When C15 HfNi2 is calculated with r2SCAN meta-GGA, the interband ε2 (3 eV) is 15 and the interband ε2 (5 eV) is 9.6.
We ran r2SCAN meta-GGA on CePt (space group Cmcm) and found that its interband ε2 (3 eV) is 17 and its interband ε2 (5 eV) is 10.